First-principles data

GGA-PBE gives CSi11 (space group Pmm2) a density of 2.394 g/cm³, a mean distance to the nearest neighbour of 2.217 Å, a lattice constant a of 3.734 Å, a lattice constant b of 11.31 Å, a lattice constant c of 5.273 Å and a mean distance from the C site to its 4 nearest neighbours of 2.037 Å. GGA-PBEsol predicts that orthorhombic Hf2SiN4 (space group Imma) has a density of 9.158 g/cm³, a mean distance to the nearest neighbour of 1.994 Å, a lattice constant a of 5.867 Å, a lattice constant b of 6.255 Å, a lattice constant c of 8.718 Å and a mean distance from the Hf site to its first shell of neighbours of 2.109 Å. GGA-PBEsol gives monoclinic In2Al2GaP5 (space group C2) a density of 3.813 g/cm³, a mean distance to the nearest neighbour of 2.397 Å, a lattice constant a of 12.52 Å, a lattice constant b of 5.621 Å, a lattice constant c of 8.855 Å and a β of the conventional cell of 134.7 °. r²SCAN gives monoclinic ScIn4Al3N8 (space group Pm) a density of 5.384 g/cm³, a mean distance to the nearest neighbour of 1.987 Å, a lattice constant a of 5.836 Å, a lattice constant b of 3.362 Å, a lattice constant c of 10.96 Å and a β of the conventional cell of 90.21 °. GGA-PBE gives Heusler Co2MnGe a density of 8.659 g/cm³, a mean distance to the nearest neighbour of 2.482 Å, a lattice constant a of 5.731 Å and a mean distance from the Ge site to its 8 nearest neighbours of 2.482 Å. In experiments on Co2MnGe (Fm-3m), a = 5.743 Å (L2_1 Heusler, bulk). GGA-PBEsol gives NiFe2 (space group Fm-3m) a density of 7.206 g/cm³, a mean distance to the nearest neighbour of 2.336 Å, a lattice constant a of 5.395 Å and a mean distance from the Fe site to its 4 nearest neighbours of 2.336 Å. GGA-PBEsol gives CaF2-type cobalt disilicide (ε_biax = +1.6% in the (001) plane) a density of 5.036 g/cm³, a mean distance to the nearest neighbour of 2.311 Å, a shortest distance from Co to its first shell of neighbours of 2.311 Å, a longest distance from Co to its first shell of neighbours of 2.311 Å and a strain normal to the (001) plane of -1.902 %. In experiments on unstrained CoSi2 (Fm-3m), the density is 4.9 g/cm³ (300 K). GGA-PBE gives tetragonal ordered SnS0.5Te0.5 (space group P4/mmm) a density of 5.624 g/cm³, a mean distance to the nearest neighbour of 3.083 Å, a lattice constant a of 4.360 Å, a lattice constant c of 6.169 Å and a mean distance from the Sn site to its 6 nearest neighbours of 3.083 Å. GGA-PBE gives cubic caesium antimonide (ε_biax = +0.8% in the (110) plane) a density of 4.183 g/cm³, a mean distance to the nearest neighbour of 4.045 Å, a shortest distance from Sb to its first shell of neighbours of 4.042 Å, a longest distance from Sb to its first shell of neighbours of 4.085 Å and a strain normal to the (110) plane of -0.447 %. In experiments on unstrained Cs3Sb (cubic, Fm-3m), the density is 4.4 g/cm³. DFT-LDA gives rhombohedral PbGa5P4 (space group R3m) a density of 5.333 g/cm³, a mean distance to the nearest neighbour of 2.365 Å, a lattice constant a of 3.845 Å, a lattice constant c of 49.59 Å and a mean distance from the Pb site to its 4 nearest neighbours of 2.657 Å. GGA-PBEsol predicts that Zn5SSe4 (space group R3m) has a density of 5.150 g/cm³, a mean distance to the nearest neighbour of 2.402 Å, a lattice constant a of 3.948 Å, a lattice constant c of 48.37 Å and a mean distance from the Zn site to its 4 nearest neighbours of 2.418 Å. r²SCAN gives B1 magnesium sulphide a density of 2.673 g/cm³, a mean distance to the nearest neighbour of 2.597 Å, a lattice constant a of 5.193 Å and a mean distance from the S site to its 6 nearest neighbours of 2.597 Å. When it is measured, the density is 2.68 g/cm³ (cubic, 298 K) and a = 5.19 Å (NaCl, 298 K).